First-principles data

With r²SCAN molecular dynamics, we obtain for a recoiling O atom in hafnia (monoclinic P2_1/c baddeleyite structure with a < b < c and β = 99°, CN = 4 (Hf), 192-atom cell, 0 K, knock-on about 3° from the direction straight away from one bonded neighbour, 43° off aiming at a bonded neighbour, 129° to [001], line of flight 0.9 Å from the O atom 3.7 Å in front) a peak displacement of the struck atom (32.6 eV recoil) of 5.24 Å and a peak displacement of the struck atom (35.7 eV recoil) of 5.45 Å.